Simulation summary

Task: estimate the r2SCAN result for a neutral Ti vacancy in TiCoPdGa in I-4m2 (32-atom cell).
Answer: density of states within about 0.4 eV of the Fermi level 0.474 states/eV per atom

Task: estimate the r2SCAN result for MnNiP in P4/nmm.
Answer: density of states within about 0.2 eV of the Fermi level 0.559 states/eV per atom, spin polarisation near the Fermi level 23.36 % and largest spin moment on one atom 3.748 μB

Q: What does HSE06 give for a neutral Cu-on-Se antisite in Sr2Cu2SSeF2 in P4mm (32-atom cell)?
A: The theoretical gap between filled and empty levels is 0.000 eV and the largest spin moment on one atom is 0.051 μB.

Q: What does HSE06 give for Ba4Sr4Si3Ge in P-43m?
A: The volume is 40.3 Å³/atom.